DFT results

At the r²SCAN+rVV10 level, C14H13ClO4 (P-1, No. 2) shows a mean Bader basin volume (C) of 9.1 Å³, a mean Bader basin volume (H) of 6.3 Å³, a mean Bader basin volume (O) of 16.1 Å³ and a mean Bader basin volume (Cl) of 28.7 Å³.
At the r2SCAN level, Ag5SeF4 (I4/m, No. 87) shows a mean Bader basin volume (Ag) of 17.7 Å³, a mean Bader basin volume (Se) of 21.4 Å³ and a mean Bader basin volume (F) of 12.0 Å³.